Calculated properties

Crystal  System  Theory  Remark  Result
a-In-Zn-O (cation ratio In:Zn = 2:1)  O atom (bonded to 4 In; 3.15 Å from the defect) at interstitial H (charge -1; as H on metal; nearest metals In at 1.8 Å, In at 2.0 Å, Zn at 2.9 Å, Zn at 3.1 Å and In at 3.4 Å)  r²SCAN  not checked against measurements; a learned potential made the glass; usually not the lowest form at this charge; without the cell's charged background, about 0.2 eV higher per unit of positive charge; with the core hole its sign may differ  initial-state O 1s binding-energy shift (relative to its element's mean in the defect-free film) -0.33 eV; initial-state O 1s binding-energy shift (relative to the same atom without the defect) -0.05 eV
amorphous In-Ga-Zn oxide (In:Ga:Zn = 1:3:6)  O atom (bonded to 1 Ga and 2 Zn; 2.55 Å from the defect) at an O vacancy holding two H (charge +2; as one H on metal and a hydroxyl; the missing O was bonded to 2 Ga and 1 Zn; nearest metals Ga at 1.8 Å, Ga at 1.9 Å, Zn at 2.6 Å, Zn at 3.2 Å and Ga at 3.4 Å)  r²SCAN  not checked against measurements; a learned potential made the glass; without the cell's charged background, about 0.2 eV higher per unit of positive charge; with the core hole its sign may differ  initial-state O 1s binding-energy shift (relative to its element's mean in the defect-free film) -0.23 eV; initial-state O 1s binding-energy shift (relative to the same atom without the defect) 0.26 eV
a-InGaZnO (In:Ga:Zn = 5:1:3)  O atom (bonded to 2 In and 1 Zn; 3.91 Å from the defect) at an O vacancy holding one H (charge -1; as H on metal; the missing O was bonded to 2 In and 2 Zn; nearest metals In at 1.7 Å, In at 2.0 Å, Zn at 2.3 Å, Zn at 2.9 Å and Ga at 3.6 Å)  r²SCAN  not checked against measurements; a learned potential made the glass; it may ionize in a larger cell; metals trap two of the electrons, and in HSE06 such forms are almost never as stable as charge +1; without the cell's charged background, about 0.2 eV higher per unit of positive charge; with the core hole its sign may differ  initial-state O 1s binding-energy shift (relative to its element's mean in the defect-free film) -0.25 eV; initial-state O 1s binding-energy shift (relative to the same atom without the defect) -0.14 eV
a-InGaZnO (In:Ga:Zn = 3:2:1)  O atom (bonded to 3 In and 1 Zn; 3.35 Å from the defect) at interstitial H (charge -1; as H on metal; nearest metals Zn at 1.6 Å, In at 1.9 Å, In at 2.8 Å, Ga at 3.1 Å and In at 3.4 Å)  r²SCAN  not checked against measurements; a learned potential made the glass; usually not the lowest form at this charge; includes a lasting rearrangement of the glass; without the cell's charged background, about 0.2 eV higher per unit of positive charge; with the core hole its sign may differ  initial-state O 1s binding-energy shift (relative to its element's mean in the defect-free film) -0.29 eV; initial-state O 1s binding-energy shift (relative to the same atom without the defect) -0.07 eV
a-InGaZnO (In:Ga:Zn = 2:1:3)  O atom (bonded to 2 In and 2 Zn; 3.12 Å from the defect) at an O vacancy (charge 0; the missing O was bonded to 3 In and 1 Zn; nearest metals In at 1.7 Å, Zn at 1.9 Å, In at 2.5 Å, In at 2.6 Å and In at 3.2 Å)  r²SCAN  not checked against measurements; a learned potential made the glass; includes a lasting rearrangement of the glass; with the core hole its sign may differ  initial-state O 1s binding-energy shift (relative to its element's mean in the defect-free film) 0.33 eV; initial-state O 1s binding-energy shift (relative to the same atom without the defect) 0.10 eV
amorphous In-Ga-Zn oxide (In:Ga:Zn = 3:1:2)  O atom (bonded to 3 In and 1 Zn; 3.24 Å from the defect) at an O vacancy with one H 2.0 Å away (charge -1; as H on metal; the missing O was bonded to 3 In; the metals nearest to the vacant site are In at 1.7 Å, In at 1.7 Å, In at 2.2 Å, Ga at 3.6 Å and Ga at 3.6 Å)  r²SCAN  not checked against measurements; a learned potential made the glass; metals trap two of the electrons, and in HSE06 such forms are almost never as stable as charge +1; without the cell's charged background, about 0.2 eV higher per unit of positive charge; with the core hole its sign may differ  initial-state O 1s binding-energy shift (relative to its element's mean in the defect-free film) -0.13 eV; initial-state O 1s binding-energy shift (relative to the same atom without the defect) -0.04 eV
a-InGaZnO (In:Ga:Zn = 1:1:2)  O atom (bonded to 2 In, 1 Ga and 1 Zn; 2.96 Å from the defect) at an O vacancy holding two H (charge 0; as two H on metals; the missing O was bonded to 1 In, 1 Ga and 2 Zn; nearest metals In at 2.1 Å, Zn at 2.1 Å, Zn at 2.1 Å, Ga at 2.5 Å and Zn at 3.4 Å)  r²SCAN  not checked against measurements; a learned potential made the glass; with the core hole its sign may differ  initial-state O 1s binding-energy shift (relative to its element's mean in the defect-free film) 0.54 eV; initial-state O 1s binding-energy shift (relative to the same atom without the defect) 0.10 eV
a-Ga-Zn-O (cation ratio Ga:Zn = 1:5)  O atom (bonded to 4 Zn; 3.82 Å from the defect) at an O vacancy (charge +2; the missing O was bonded to 4 Zn; nearest metals Zn at 2.1 Å, Zn at 2.6 Å, Zn at 2.7 Å, Zn at 2.8 Å and Zn at 3.4 Å)  r²SCAN  not checked against measurements; a learned potential made the glass; without the cell's charged background, about 0.2 eV higher per unit of positive charge; with the core hole its sign may differ  initial-state O 1s binding-energy shift (relative to its element's mean in the defect-free film) 0.22 eV; initial-state O 1s binding-energy shift (relative to the same atom without the defect) 0.30 eV
a-Ga-Zn-O (cation ratio Ga:Zn = 1:2)  O atom (bonded to 1 Ga and 3 Zn; 3.46 Å from the defect) at interstitial H (charge -1; as a hydroxyl; nearest metals Ga at 2.4 Å, Zn at 2.4 Å, Zn at 2.5 Å, Zn at 2.6 Å and Zn at 2.7 Å)  r²SCAN  not checked against measurements; a learned potential made the glass; metals trap two of the electrons, and in HSE06 such forms are almost never as stable as charge +1; without the cell's charged background, about 0.2 eV higher per unit of positive charge; with the core hole its sign may differ  initial-state O 1s binding-energy shift (relative to its element's mean in the defect-free film) 0.90 eV; initial-state O 1s binding-energy shift (relative to the same atom without the defect) 0.60 eV
a-In-Zn-O (cation ratio In:Zn = 1:3)  O atom (bonded to 4 Zn; 3.00 Å from the defect) at interstitial H (charge +1; as a hydroxyl; nearest metals Zn at 2.2 Å, Zn at 2.3 Å, Zn at 2.5 Å, Zn at 2.7 Å and Zn at 2.7 Å)  r²SCAN  not checked against measurements; a learned potential made the glass; without the cell's charged background, about 0.2 eV higher per unit of positive charge; with the core hole its sign may differ  initial-state O 1s binding-energy shift (relative to its element's mean in the defect-free film) 0.00 eV; initial-state O 1s binding-energy shift (relative to the same atom without the defect) 0.08 eV
a-In-Zn-O (cation ratio In:Zn = 1:2)  O atom (bonded to 1 In and 3 Zn; 2.82 Å from the defect) at an O vacancy (charge +2; the missing O was bonded to 2 In and 2 Zn; nearest metals Zn at 2.2 Å, Zn at 2.7 Å, In at 2.8 Å, In at 3.0 Å and Zn at 3.1 Å)  r²SCAN  not checked against measurements; a learned potential made the glass; without the cell's charged background, about 0.2 eV higher per unit of positive charge; with the core hole its sign may differ  initial-state O 1s binding-energy shift (relative to its element's mean in the defect-free film) 0.29 eV; initial-state O 1s binding-energy shift (relative to the same atom without the defect) 0.31 eV
amorphous In-Ga-Zn oxide (In:Ga:Zn = 4:1:1)  interstitial H (charge -1)  r²SCAN  not checked against measurements; a learned potential made the glass; without the cell's charged background, about 0.2 eV higher per unit of positive charge; with the core hole its sign may differ; some sites aren't minima in HSE06; some sites include a lasting rearrangement of the glass; most sites probably have a lower form  initial-state O 1s binding-energy shift (averaged over the O within 4 Å of the defect, relative to the same atoms without it, mean over 28 sites) -0.06 eV; initial-state O 1s binding-energy shift (averaged over the O within 4 Å of the defect, relative to the same atoms without it, lowest of 28 sites) -0.23 eV; initial-state O 1s binding-energy shift (averaged over the O within 4 Å of the defect, relative to the same atoms without it, highest of 28 sites) 0.30 eV